| compound | space group | case | theory | result |
|---|---|---|---|---|
| Ca4MgRh(010) slab | C2/c | terminated by 2 Ca, with Mg beneath | r2SCAN | vertical relaxation of surface calcium (negative towards the centre of the slab) 0.01 Å |
| C6H2PO2F5 | P21 | O vacancy defect, site 2a at 0.26 0.17 0.03 | HSE06 | (+1/0) defect level above the top of the valence band 0.51 eV; donor ionization energy (+1/0) 4.53 eV |